Computed values

Q: What does GFN1-xTB (tight binding) give for luzonite-type InGa3P4 in P-43m?
A: The mixing energy relative to GaP and InP in the F-43m structure is -98.54 meV/atom.